Calculated properties

[HLE17] Ba3Sn2BiO9 [P-3m1, #164]: density of states within about 0.4 eV of the Fermi energy = 0.094 states/eV per atom